When TbNb6Sn6 [P6/mmm] is calculated with r²SCAN (remark: 4f levels left out), the calculated VBM–CBM gap is 0.00 eV.
We ran G0W0 with spin-orbit coupling on MgZn2S3 [Cmc2_1] and found that its calculated VBM–CBM gap is 4.32 eV.
When Sc15RuW16N48 [P1] is calculated with HSE06, the calculated VBM–CBM gap is 1.63 eV.
When BaCdGeTe4 [Ama2] is calculated with DD-r²SCANH with spin-orbit coupling, the calculated VBM–CBM gap is 1.29 eV.
We ran HSE06 on strontium trisulfide [P-42_1m] and found that its calculated VBM–CBM gap is 2.58 eV.
When ordered Mg0.5Hg0.5Te [R3m] is calculated with G0W0 with spin-orbit coupling, the calculated VBM–CBM gap is 0.88 eV.
When WRuP [Pnma] is calculated with HSE06, the calculated VBM–CBM gap is 0.00 eV.
When Al2BiAs [P-4m2] is calculated with HSE06, the calculated VBM–CBM gap is 0.79 eV.
We ran DD-RSH-CAM with spin-orbit coupling on Ca6HfO8 [Fm-3m] and found that its calculated VBM–CBM gap is 7.72 eV.
When CaZn3O4 [Pm-3m] is calculated with DD-RSH-CAM with spin-orbit coupling, the calculated VBM–CBM gap is 3.42 eV.
We ran HSE06 on barium tantalum oxynitride [P4/mmm] and found that its calculated VBM–CBM gap is 1.55 eV. Experimentally, BaTaO2N (perovskite, Pm-3m) has an optical gap of 1.9 eV (powder, 298 K, diffuse reflectance onset).
We ran HSE06 on HfZr5N3 [Cmmm] and found that its calculated VBM–CBM gap is 0.00 eV.